- the product complex of the gas-phase ligand exchange RuOF4 + Zn(C2H5)2 → RuO(C2H5)F3 + Zn(C2H5)F, singlet: ωB97X-D3(BJ) Ru–F separation for the bond that undergoes scission in the reaction 2.06 Å, Mayer bond order of the reaction's scissile Ru–F bond 0.48, Zn–C separation for the bond that undergoes scission in the reaction 4.17 Å, Mayer bond order of the reaction's scissile Zn–C bond 0.00, Ru-C bond distance (bond that forms during the reaction) 2.09 Å, MBO(Ru–C) for the bond formed during the reaction 0.92
- the product complex of the gas-phase ligand exchange RuOF4 + TiCl4 → RuOClF3 + TiCl3F, singlet: ωB97X-D3(BJ) Ru–F separation for the bond that undergoes scission in the reaction 4.41 Å, Mayer bond order of the reaction's scissile Ru–F bond 0.00, Ti–Cl separation for the bond that undergoes scission in the reaction 2.77 Å, Mayer bond order of the reaction's scissile Ti–Cl bond 0.31, Ru-Cl bond distance (bond that forms during the reaction) 2.28 Å, MBO(Ru–Cl) for the bond formed during the reaction 0.93
- RuOF4 + Si2Cl6 → RuO(SiCl3)F3 + SiCl3F (silylation, gas phase): ωB97X-D3(BJ) distance between the Ru and F atoms of the reacting bond in the first reactant 1.83 Å, Mayer bond index for the Ru-F bond that reacts in the first reactant 0.83, Hirshfeld charge q_Ru in reactant 1 1.00 e, length of the reacting Si–Si bond in the second reactant 2.31 Å, Mayer bond order of the reacting Si–Si bond in the second reactant 0.90, net atomic charge of the reacting Si in reactant 2 by Hirshfeld partitioning 0.24 e